With HSE06 on r2SCAN+rVV10 geometries, we obtain for zinc-blende-type Al₀.₆₇Sc₀.₃₃N alloyed with Hf, with cation-site fractions of 18.8% Hf and 6.25% compensating vacancies (fully relaxed Al₂₀Sc₁₆Hf₉N₄₈ supercell, one special quasi-random structure) (remark: not checked against measurements) a highest occupied level relative to that of the wurtzite phase, aligned at the anions of -0.10 eV and a lowest unoccupied level relative to that of the wurtzite phase, aligned at the anions of -0.51 eV.